Computed values

1. GeSeTeY₃ [C2]: r2SCAN+SOC density of states within about 0.4 eV of the Fermi level 0.314 states/eV per atom, energy of mixing from Y3GeTe2 and Y3GeSe2 in the Immm structure 19.23 meV/atom
2. Ag₆AlGa₃La₂ [P-6m2]: vdW-DF3-opt1 density of states within about 0.4 eV of the Fermi level 0.587 states/eV per atom
3. ScIn2Te2S2 [Cm]: TM density of states within about 0.4 eV of the Fermi level 0.330 states/eV per atom
4. SnZr₂ [P4/nmm]: HSE12s density of states within about 0.4 eV of the Fermi level 0.680 states/eV per atom